First-principles data

RhIr2Ga8 [C2/m] | DFT-r2SCAN | density of states at the Fermi level with spin-orbit coupling 0.23 per eV per atom
PtCu2Al6 [Immm] | DFT-r2SCAN | density of states at the Fermi level with spin-orbit coupling 0.32 per eV per atom | cohesion energy calculated with SO coupling 4.30 eV per atom
CoTaTe2 [P21/c] | r2SCAN+rVV10 | density of states at the Fermi level with spin-orbit coupling 0.21 per eV per atom
Y2Ir3AuGa4 [P-4m2] | DFT-r2SCAN | density of states at the Fermi level with spin-orbit coupling 0.49 per eV per atom
CaTaB4 [P6/mmm] | DFT-r2SCAN | density of states at the Fermi level with spin-orbit coupling 0.30 per eV per atom | cohesion energy calculated with SO coupling 6.32 eV per atom
Pd2Pt3Sb2 [C2/m] | DFT-r2SCAN | density of states at the Fermi level with spin-orbit coupling 0.42 per eV per atom
Cu3Ag2Au3 [Immm] | DFT-r2SCAN | density of states at the Fermi level with spin-orbit coupling 0.28 per eV per atom
Ba8InSn2 [Immm] | DFT-r2SCAN | density of states at the Fermi level with spin-orbit coupling 0.45 per eV per atom
Bi2Cu2ScO4S2 [I4/mmm] | r2SCAN+rVV10 | density of states at the Fermi level with spin-orbit coupling 0.23 per eV per atom
Sc3ZrC2Te2 [P3m1] | DFT-r2SCAN | density of states at the Fermi level with spin-orbit coupling 0.47 per eV per atom
Ta5Ru6Sb [Immm] | DFT-r2SCAN | density of states at the Fermi level with spin-orbit coupling 0.61 per eV per atom
NiPdTe6 [R-3] | r2SCAN+rVV10 | density of states at the Fermi level with spin-orbit coupling 0.40 per eV per atom
AuGeS [Amm2] | DFT-r2SCAN | density of states at the Fermi level with spin-orbit coupling 0.36 per eV per atom
Fe5CoPt2 [I4/mmm] | DFT-r2SCAN | density of states at the Fermi level with spin-orbit coupling 0.59 per eV per atom | cohesion energy calculated with SO coupling 4.93 eV per atom
VNi2Ir [I-4m2] | DFT-r2SCAN | density of states at the Fermi level with spin-orbit coupling 0.72 per eV per atom | cohesion energy calculated with SO coupling 5.37 eV per atom
Y2Co2SnC [Immm] | DFT-r2SCAN | density of states at the Fermi level with spin-orbit coupling 0.62 per eV per atom
Rb2TlUTe4 [P2/m] | r2SCAN+rVV10 | density of states at the Fermi level with spin-orbit coupling 0.48 per eV per atom
Nb3VW4 [P4/mmm] | DFT-r2SCAN | density of states at the Fermi level with spin-orbit coupling 0.65 per eV per atom | cohesion energy calculated with SO coupling 6.77 eV per atom
Hf5Ru3 [P4/mmm] | DFT-r2SCAN | density of states at the Fermi level with spin-orbit coupling 0.63 per eV per atom | cohesion energy calculated with SO coupling 6.66 eV per atom
HfTaNb [I4mm] | DFT-r2SCAN | density of states at the Fermi level with spin-orbit coupling 1.27 per eV per atom | cohesion energy calculated with SO coupling 6.56 eV per atom
MnIr4Ga3 [I4/mmm] | DFT-r2SCAN | density of states at the Fermi level with spin-orbit coupling 0.19 per eV per atom
Sr2Pd2Sn [Fdd2] | DFT-r2SCAN | density of states at the Fermi level with spin-orbit coupling 0.09 per eV per atom
TaV5S2 [Immm] | DFT-r2SCAN | density of states at the Fermi level with spin-orbit coupling 0.73 per eV per atom | cohesion energy calculated with SO coupling 5.13 eV per atom
Pd8B2Sb [C2/m] | DFT-r2SCAN | density of states at the Fermi level with spin-orbit coupling 0.36 per eV per atom